Simulation summary

[DFT (r2SCAN)] Sc8RuIr2 [C2/m]: absorption cross section per unit volume of a small sphere in water from 400 to 700 nm = 14 μm²/μm³, absorption cross section per unit volume of a small sphere in water from 700 to 1350 nm = 5.7 μm²/μm³
[DFT (r2SCAN)] Ba2CeThN4 [P2/m]: D(EF) with spin-orbit interaction = 0.006 per eV per atom
[DFT (r2SCAN)] Ba3MgZn [Cmcm]: rigidity modulus = 9.4 GPa, Young's modulus = 23.0 GPa, Poisson's ratio = 0.22, density ρ = 3.83 g/cm^3, bulk modulus (K) = 13.6 GPa, AU = 0.09
[DFT (r2SCAN)] Ho2CuGe4O12 [P-1]: hole mass 28° off the bc-plane normal = 2.4 m_e, hole mass 15° off [10−1] = 2.7 m_e, effective mass of holes at 16° to the b-axis = 24 m_e
[DFT (r2SCAN)] Y2MgCu2 [C2/c]: unscreened Drude plasma energy = 3.32 eV, minimum unscreened plasma energy over polarizations = 2.95 eV, energy of the lowest plasmon mode = 12.00 eV, localised surface plasmon Q factor (−ε1/ε2) for 633 nm light = 1.1, solar absorptivity of the opaque material = 33 %, VLT (10 nm film) = 40 %
[r2SCAN+rVV10] MgH2Cl2 [C2/m]: absolute value of eQV_zz/h at the hydrogen nucleus = 0.225 MHz, max. NQR freq. (H) = 0.169 MHz, principal EFG component Vzz at the Cl site = -2.14 ×10²¹ V/m², asymmetry parameter of the electric field gradient at Cl = 0.01, absolute value of eQV_zz/h at the chlorine nucleus = 4.23 MHz, max. NQR freq. (Cl) = 2.11 MHz
[DFT (r2SCAN)] CrAu8Ga2 [C2/m]: average volume per atom = 17.4 Å3/atom
[r2SCAN+rVV10] KThPt2Sb2 [P-3m1]: occupation n_5d per Pt atom = 9.0, band center ε_5d − EF of occupied Pt states = -3.38 eV, occupation n_5s per Sb atom = 1.6, band center ε_5s − EF of occupied Sb states = -9.34 eV, occupation n_5p per Sb atom = 3.7, band center ε_5p − EF of occupied Sb states = -2.62 eV
[DFT (r2SCAN)] AgAu2In2 [P4/mbm]: occupation n_5p per In atom = 2.1, band center ε_5p − EF of occupied In states = -3.93 eV
[DFT (r2SCAN)] Pu2TcIn [P4/mmm]: D(EF) with spin-orbit interaction = 1.15 per eV per atom
[DFT (r2SCAN)] Sc2SbS [R-3m]: D(EF) with spin-orbit interaction = 0.47 per eV per atom
[DFT (r2SCAN)] V2WCo9 [R3m]: total magnetic moment per atom = 0.40 μB per atom
[DFT (r2SCAN)] Ti2Nb2C3 [C2/m]: C44 = 139 GPa, C55 = 126 GPa, C66 = 123 GPa, C15 = 33.8 GPa, C25 = -2.3 GPa, C35 = 41.6 GPa
[DFT (r2SCAN)] ordered Zr1.5Ti0.5Rh [P4mm]: electronic density of states at the Fermi level N(EF) = 0.69 per eV per atom
[DFT (r2SCAN)] CeMnAsO [P4/nmm]: average Bader volume of Ce = 19.0 Å^3, average Bader volume of Mn = 13.7 Å^3, average Bader volume of As = 28.4 Å^3, average Bader volume of O = 13.0 Å^3
[DFT (r2SCAN)] CoNi2IrAl4 [R-3m]: average volume per atom = 12.3 Å3/atom